First-principles data

the product-side complex along the gas-phase abstraction path from Ti(CH3)Cl3 + OH to Ti(CH2)Cl3 + H2O (S = 1/2) was studied in r²SCAN-D4//ωB97X-D3(BJ) (remark: not checked against measurements), where its relative enthalpy at 298 K (vs. separated reactants) equals -118.4 kJ mol⁻¹.
the product-side complex on the gas-phase ligand-exchange pathway from Al(CH3)2Cl + TiCl4 to Al(CH3)Cl2 + Ti(CH3)Cl3 (multiplicity = 1) was studied in PW6B95-D3(BJ)//ωB97X-D3(BJ) (remark: not checked against measurements), where its relative enthalpy at 298 K (vs. separated reactants) equals -71.4 kJ mol⁻¹.
Within PW6B95-D3(BJ)//ωB97X-D3(BJ), the reactant complex (RC) for the abstraction WO2Cl2(g) + SiCl3(g) → WO2Cl(g) + SiCl4(g) (S = 1/2) (remark: not checked against measurements; strong spin-orbit coupling is left out) is found to have a relative enthalpy at 298 K (vs. separated reactants) of -17.6 kJ mol⁻¹.
Within r²SCAN-D4//ωB97X-D3(BJ), the reactant complex of the gas-phase abstraction Ni(dmap)2 + OH → Ni(CH3N(CH2)CH2CH(CH3)O)(dmap) + H2O (doublet; dmap: 1-dimethylamino-2-propoxide) (remark: not checked against measurements) is found to have a relative enthalpy at 298 K (vs. separated reactants) of -186.3 kJ mol⁻¹.
Within r²SCAN-D4//ωB97X-D3(BJ), an intermediate in the insertion reaction MoO2Cl2 + GeH2 → MoO2(GeH2Cl)Cl in the gas phase (spin multiplicity 1, containing both the breaking and the forming bonds) (remark: not checked against measurements) is found to have a relative enthalpy at 298 K (vs. separated reactants) of -137.2 kJ mol⁻¹.
the reactant complex (RC) for MoO2Br2 + Si(NH2)4 → MoO2(NH2)Br + SiBr(NH2)3 in the gas phase (singlet; second reactant: a molecular model of an amino group; surface modeled: silicon nitride) was studied in PW6B95-D3(BJ)//ωB97X-D3(BJ) (remark: not checked against measurements), where its relative enthalpy at 298 K (vs. separated reactants) equals -106.7 kJ mol⁻¹.
the reactant complex of the gas-phase ligand exchange MoH2Cl3 + AlH3 → MoH3Cl2 + AlH2Cl (doublet) was studied in PW6B95-D3(BJ)//ωB97X-D3(BJ) (remark: not checked against measurements), where its relative enthalpy at 298 K (vs. separated reactants) equals -93.4 kJ mol⁻¹.
the reactant complex of the gas-phase protolysis MoO2Br2 + CH3C(O)OH → MoO2(CH3C(O)O)Br + HBr (singlet) was studied in r²SCAN-D4//ωB97X-D3(BJ) (remark: not checked against measurements), where its relative enthalpy at 298 K (vs. separated reactants) equals -39.1 kJ mol⁻¹.
Within ωB97M-V//ωB97X-D3(BJ), the reactant complex of the gas-phase protolysis In(CH3)2Cl + HCl → In(CH3)Cl2 + CH4 (singlet) (remark: not checked against measurements) is found to have a relative enthalpy at 298 K (vs. separated reactants) of -30.7 kJ mol⁻¹.
Within PW6B95-D3(BJ)//ωB97X-D3(BJ), the association complex formed by ReF6 and Zn(C2H5)2 in the gas phase before they exchange ligands to yield Re(C2H5)F5 and Zn(C2H5)F (S = 1/2) (remark: not checked against measurements; strong spin-orbit coupling is left out) is found to have a relative enthalpy at 298 K (vs. separated reactants) of -16.7 kJ mol⁻¹.
Within r²SCAN-D4//ωB97X-D3(BJ), the reactant complex of the gas-phase reaction Mo(MeCp)(CO)(NO) + C6H5OH → MoH(OC6H5)(MeCp)(CO)(NO) (singlet; second reactant: a molecular model of a phenolic hydroxyl; surface modeled: an oxidised carbon mask, or a resist) (remark: not checked against measurements) is found to have a relative enthalpy at 298 K (vs. separated reactants) of -117.2 kJ mol⁻¹.
Within PBE0-D3(BJ)//ωB97X-D3(BJ), the reactant complex of the gas-phase abstraction Ga(C2H5)3 + CF3 → Ga(CH3CH)(C2H5)2 + CHF3 (doublet) (remark: not checked against measurements) is found to have a relative enthalpy at 298 K (vs. separated reactants) of -65.6 kJ mol⁻¹.